Calculated properties

monoclinic HfO2 in P21/c, interstitial Hf, charge +4, atom: Hf with 7 O at 1.96 to 2.36 Å and 1 Hf at 2.67 Å, bonded to the defect's own Hf | PBEsol ΔSCF on r2SCAN geometries (remark: such values missed their lab check, which had only other elements; the frozen core may make Hf's shifts 10 to 20% too large) | core-level Hf 4f binding-energy shift (relative to the perfect crystal): 0.87 eV
bare Mo(110) against ZrO₂(1̄11) (monoclinic, hydroxylated, 4.5 bridging OH per nm²), initial uptake of MoO2Cl2 after the inhibitor butanal (100 Pa; a full layer wherever it stays), under 10 Pa of precursor | transition-state theory on optB88-vdW//r2SCAN+rVV10 (no better than guessing on published processes) (remark: r2SCAN+rVV10 missed its lab check on sticking probabilities; first steps on ideal surfaces, not a film's selectivity; this approach missed its lab check on selectivity; uptake on Mo(110) is rough; uptake on ZrO2 is rough) | log10 of the uptake rate on Mo(110) over that on ZrO2 (250 °C): -11.6 | log10 of the uptake rate on Mo(110) over that on ZrO2 (400 °C): -10.2
the gas-phase dissociative ionization e⁻ + Ag(CNMe) → Ag + CNMe⁺ + 2 e⁻, CNMe: methyl isocyanide | B2GP-PLYP-D3(BJ)//ωB97X-D3(BJ) (remark: not checked against measurements) | thermochemical threshold energy at 0 K: 11.56 eV
Al3Sc in Pm-3m, free-standing 1.18 nm thick (111) film, 5 atomic layers | r2SCAN meta-GGA (remark: this method missed its lab check on elements' work functions) | work function: 4.31 eV
surface-hydroxylated m-ZrO₂(1̄11) (4.5 OH_br/nm²), O atom (in C2H7NOZr; bonded to H and Zr) of the adsorbed product of the step (O)2Zr(NMe2)2* + H2O → (O)2Zr(NMe2)(OH)* + HNMe2 (earlier: Zr(NMe2)4 binds at O-H and loses NMe2 as HNMe2, then the grafted group loses NMe2 as HNMe2 to another O-H), adsorbate coverage of 0.75 per nm² | HSE06 ΔSCF on r2SCAN+rVV10 geometries (remark: its lab check passed, but had no case like this; the product may have lower forms) | core-level O 1s binding energy (from the vacuum level of the adsorbate-free surface, calibrated to one measured line): 536.05 eV | core-level O 1s binding-energy shift (relative to the substrate's own line): 1.42 eV
gas-phase reaction cyclo[CH(CH3)CH2CH2CH2CH2CH2] → cyclo[C(CH3)CH2CH2CH2CH2CH] + H2 | rev-vdW-DF2//PBE0-D3(BJ) (remark: not checked against measurements) | reaction enthalpy at 298 K: 100.5 kJ/mol
a 4-atom Ni cluster on α-cristobalite SiO2(101) with 4.9 single silanols per nm², lowest form found, unreacted with the surface | r2SCAN+rVV10 (remark: this method missed its lab check; may include a change of the surface itself; rests on an intact structure that is metastable against reacting with the surface) | binding energy per atom against isolated adatoms (positive if bound): 1.22 eV | energy to detach one atom as an isolated adatom: 1.97 eV | energy per atom relative to the bulk metal: 2.45 eV | binding energy per atom against free atoms (positive if bound): 2.40 eV | energy to split into adsorbed clusters of 2 and 2 atoms: 2.23 eV
aqueous cleavage of the Ga-O bond of Ga(OH)2(H2O)-OSn(OH)3 (a cluster model of an oxide of In, Ga, Zn or Sn, such as IGZO or ITO) by acid hydrolysis with H3O⁺, extra explicit H2O: 3, etchant: 1 mol/L, reaction type: hydrolysis | ωB97M-V/SMD//B3LYP-D4 (remark: this method missed its lab check; includes the metal's uptake of water; the metal may hold too few waters; forms with a further bridge, which can be much lower, were left out) | electronic energy of the reactant complex relative to the separated reactants: -154.1 kJ/mol | electronic energy of the transition state relative to the separated reactants (Ga-O breaks): -105.1 kJ/mol | electronic energy of the product complex relative to the separated reactants: -124.8 kJ/mol
reaction MoH(Cp)* → Mo(Cp)* + H* on Mo(321) | harmonic transition-state theory on rev-vdW-DF2 (remark: this method missed its lab check on barriers) | log10 of the forward rate constant in s⁻¹ (200 °C): 12.0 | log10 of the forward rate constant in s⁻¹ (300 °C): 12.2 | log10 of the forward rate constant in s⁻¹ (400 °C): 12.4 | log10 of the backward rate constant in s⁻¹ (300 °C, per site at unit coverages): 11.4
the gas-phase dissociation GaCl3(thf) → GaCl3 + THF, thf: tetrahydrofuran | B2GP-PLYP-D3(BJ)//ωB97X-D3(BJ) (remark: not checked against measurements) | bond dissociation energy at 0 K: 1.30 eV
CH3CH(CH3)NC(CH3)NC(CH3)CH3 adsorbed on Cu(111) | detailed balance with unit sticking on optB88-vdW//rev-vdW-DF2 (remark: the same calculation in rev-vdW-DF2 missed its lab check on binding energies) | log10 of the desorption rate constant in s⁻¹ (200 °C): 8.5 | log10 of the desorption rate constant in s⁻¹ (300 °C): 10.5 | log10 of the desorption rate constant in s⁻¹ (400 °C): 11.8
anti-aligned HfSe₂ bilayer in the AbC AcB registry, under a normal load of 1 GPa, stacking sequence read from the bottom, uppercase = anion | rev-vdW-DF2 with spin-orbit coupling (remark: not checked against measurements) | mean electrostatic potential at the upper layer's atoms minus the lower's: 75.9 mV
pair of neutral He and W atoms in vacuum, lowest state found, positive when the dipole vector (− to +) points toward W | scalar-relativistic r2SCAN | dipole moment (2.4 Å apart): -0.87 D | dipole moment (2.6 Å apart): -0.62 D | dipole moment (2.8 Å apart): -0.43 D | dipole moment (3 Å apart): -0.29 D
gas-phase reaction Si(CH3)3(N(CH3)2) + Si(OH)(OSiH3)3 → Si(OH)(CH3)3 + Si(OSiH3)3(N(CH3)2), second reactant: a molecular model of a lone silanol; surface modeled: silica | r2SCAN-D4//ωB97X-D3(BJ) (remark: not checked against measurements; part of the path wasn't followed, so the barrier may be higher) | activation enthalpy at 298 K (from separated reactants, singlet path): 68.4 kJ/mol
NaAlGe in P4/nmm, r2SCAN structure | LAK + Boltzmann transport with a constant mean free path (remark: the same calculation in r2SCAN missed its lab check; so anisotropic that a polycrystal's value can lie far from the mean) | ordinary weak-field Hall coefficient at 295 K (negative if electron-like) (field along a): 254 ×10⁻¹⁰ m³/C | ordinary weak-field Hall coefficient at 295 K (negative if electron-like) (field along c): -3.92 ×10⁻¹⁰ m³/C | ordinary weak-field Hall coefficient at 295 K (negative if electron-like) (averaged over directions): 168 ×10⁻¹⁰ m³/C
pristine Ru(0001), Si atom (in SiH; bonded to H, and to 3 Ru of the surface) of reacted SiH2 (split into SiH (on Ru) and H (on Ru)), adsorbate coverage of 0.99 per nm² | PBEsol ΔSCF on r2SCAN+rVV10 geometries (remark: not checked against measurements; other products may be lower) | core-level Si 2p3/2 binding-energy shift (relative to Si bonded to 2 H in gaseous SiH2, after adding the adsorbate-free surface's work function): -4.29 eV